RPBE//r²SCAN+rVV10 gives the reaction Hf* + 4 Cl* + 4 CH4(g) → Hf vacancy + Hf(CH3)4(g) + 4 HCl(g) at a top Hf atom (originally bonded to 4 O and 3 Cl) on chlorinated m-HfO2(-111), Cl areal density 9.2 × 10¹⁴ cm⁻² (1.31 nm² cell) (remark: r2SCAN+rVV10 missed its lab check on which materials etch; includes the strain of a crowded layer; may include a rearrangement of the surface) an energy of the overall reaction per atom removed of 6.22 eV.

r²SCAN molecular dynamics predicts that one impact of a neutral 15 eV Ar atom on bare Si(100)-p(2×2) surface with asymmetric dimers (incident along the normal, on a line that passes 1.79 Å from Si at the top and 0.84 Å from Si 1.4 Å below the top, slab at 0 K, depths below the host's highest atom, negative above it) (remark: one trajectory, not a mean) has a ΔPE at 44.7 fs of 5.70 eV, a ΔPE at 53.8 fs of 5.91 eV, a ΔPE at 84.1 fs of 7.99 eV, a ΔPE at 108.1 fs of 8.88 eV, a ΔPE at 126.1 fs of 8.34 eV and a ΔPE at 162.1 fs of 8.00 eV.